Simulation summary

LAK gives PbGe3 in P63mc (remark: doubtful: it includes the strain energy of another functional's geometry) a formation energy from the elements of 0.19 eV per atom.
DFT-PBEsol gives NbTaO4 in #65 a formation energy from the elements of -2.63 eV per atom.
SevenNet-0 (machine-learned potential) predicts that Cd2SSe in #8 has a formation energy from the elements of -0.63 eV per atom.
DFT-r2SCAN predicts that L12 Pt3Ni in #221 (remark: doubtful) has a formation energy from the elements of -0.09 eV per atom.
DFT-PBE gives Zn3CdMgS5 in #160 a formation energy from the elements of -0.88 eV per atom.
DFT-PBEsol predicts that TaSi in #65 (remark: doubtful: it includes the strain energy of another functional's geometry) has a formation energy from the elements of -0.29 eV per atom.
MACE-MPA-0 (machine-learned potential) gives Al2TiLuO6 in #123 a formation energy from the elements of -2.84 eV per atom.
MACE-MPA-0 (machine-learned potential) gives Ta3Zr2HfN6 in #25 a formation energy from the elements of -1.35 eV per atom.
r²SCAN+rVV10 predicts that W4S4Se3Te in #6 has a formation energy from the elements of -0.72 eV per atom.
DFT-PBE gives Ag3Ca3P2As in #174 (remark: doubtful: it includes the strain energy of another functional's geometry) a formation energy from the elements of -0.76 eV per atom.
SevenNet-0 (machine-learned potential) predicts that Co8Ge5Si3 in #146 has a formation energy from the elements of -0.37 eV per atom.
MS2 predicts that Ti5Nb2N7 in C2/m (C2/m order with 33% unlike pairs) (remark: doubtful: it includes the strain energy of another functional's geometry) has a formation energy from the elements of -1.58 eV per atom.
DFT-PBE predicts that MnZn4S5 in P63mc has a formation energy from the elements of -0.75 eV per atom.
LAK predicts that NbTaN2 in #174 (remark: doubtful: it includes the strain energy of another functional's geometry) has a formation energy from the elements of -1.29 eV per atom.
MACE-MPA-0 (machine-learned potential) predicts that SnGe5 in #156 has a formation energy from the elements of 0.03 eV per atom.
DFT-PBEsol gives NiCoRu in #107 (remark: doubtful: it includes the strain energy of another functional's geometry) a formation energy from the elements of 0.15 eV per atom.